Calculated properties

## MgPdSn in F-43m, No. 216
r²SCAN results
nearest neighbours (Mg–Pd): 2.73 Å
nearest neighbours (Pd–Sn): 2.73 Å